{"formula": "F-terminated m-HfO2(-111) (18.3 F nm⁻²)", "case": "reaction Hf(PMe3)2* + 4 F* → Hf vacancy + HfF4(PMe3)2(g) at a top Hf atom (originally bonded to 6 F; already out on the surface, 6.3 Å from its lattice site), rebuilt surface, 1.31 nm² simulation cell", "xc": "r2SCAN+rVV10", "remark": "not checked against measurements; a state may be metastable; the surface has many rebuilt forms, and lower ones may exist; the surface is metastable, as it has a lower form", "desorption energy of the etch product [eV]": 4.05}
{"formula": "monoclinic HfO2", "case": "complex formed by a missing O atom and substitutional Al on the Hf site, O site with 4 Hf ligands, mean bond length 2.20 Å, net spin moment 0 μB when the charge is -1 and 1 μB when it is -2", "xc": "r2SCAN", "remark": "the pair isn't bound at some charges; one charge would lose its carrier to a band; such values missed their lab check", "relaxation energy (charge -1, from the geometry of charge -2) [eV]": 0.77, "Huang Rhys factor (charge -1, from the geometry of charge -2)": 20, "effective phonon energy (charge -1, along the -1/-2 configuration coordinate) [meV]": 29, "effective phonon energy (charge -2, along the -1/-2 configuration coordinate) [meV]": 26}